Computed values

According to PBE, a Si substitutional on Ge (next to 1 Au, 3 Pt and 6 Zn) in Zn₂AuPtGe₂ (space group R3m, no. 160) (1/8 substitution) has a DOS within ~0.4 eV of EF of 0.372 states/eV per atom.
According to RPBE, a neutral vacancy on the P sublattice (next to 6 In) in AlIn₂P₃ (space group P3̄m1, no. 164) (24-atom supercell) has a DOS within ~0.4 eV of EF of 0.297 states/eV per atom.
At the r2SCAN level, a sheet of Ta3CrTe8 (remark: not the ground state) shows a DOS within ~0.4 eV of EF of 0.410 states/eV per atom, a spin polarization near the Fermi level of 12.38 % and a maximum site-projected spin moment of 2.787 Bohr magnetons.
At the PBE level, Zr₄CN₃ (space group Pm3̄m, no. 221) (remark: doubtful) shows a DOS within ~0.4 eV of EF of 0.298 states/eV per atom.